Calculated properties

Within DFT (r2SCAN), a Si dangling bond (backed by two Si and one O) with added Cl near the interface of SiO2 on Si0.75Ge0.25(001) strained to Si (0.8 Å into the Si0.75Ge0.25 from interface 2) (remark: one site in one model; shallow levels aren't counted; a lower structure may be missing) is found to have a charge state stable throughout the band gap of Si0.75Ge0.25 of 0.00 e.